Simulation summary

ordered CdS0.5Se0.5 (No. 166) / GGA-PBEsol / lowest optical phonon at the zone centre (negative if imaginary) -39.00 cm⁻¹
ZrS2 (No. 164) / r2SCAN+rVV10 / lowest optical phonon at the zone centre (negative if imaginary) 163.7 cm⁻¹
NaLiGa2Se4 (No. 20) / PET-OMat-S (machine-learned potential) / lowest optical phonon at the zone centre (negative if imaginary) 23.48 cm⁻¹
NiAs-type PtSn (P63/mmc) / CHGNet 0.3.0 (machine-learned potential) (remark: doubtful: it relaxed to a cell whose proportions differ from the given one's by over 8%) / lowest optical phonon at the zone centre (negative if imaginary) 65.26 cm⁻¹
W2MoO9 (No. 65) / PET-MAD-S 1.6 (machine-learned potential) / lowest optical phonon at the zone centre (negative if imaginary) -354.9 cm⁻¹
Si3C5 (No. 215), (001) biaxial strain, ε = -2.25% / r²SCAN / lowest optical phonon at the zone centre (negative if imaginary) 397.0 cm⁻¹
YGaN2 (R-3m) / GGA-PBEsol / lowest optical phonon at the zone centre (negative if imaginary) 89.01 cm⁻¹
KSbSe2 (No. 13), (100) biaxial strain, ε = -4.5% / PET-MAD-S 1.6 (machine-learned potential) / lowest optical phonon at the zone centre (negative if imaginary) 23.21 cm⁻¹